First-principles data

Formula  System  Method  Remark  log10 rate constant (s⁻¹) for the lowest-barrier conversion of two metal-bound H into one metal-bound H and a hydroxyl, q = 0, T = 100 °C  log10 rate constant (s⁻¹) for the lowest-barrier conversion of two metal-bound H into one metal-bound H and a hydroxyl, q = 0, T = 250 °C
an O vacancy holding two H in amorphous InGaZnO4 of low density (4.75 g/cm³)  mean over sites  HSE06 + transition-state theory with r²SCAN prefactors  a learned potential made the glass; not checked against measurements; a larger cell would probably lower r2SCAN's barrier at some sites  -4.9  0.3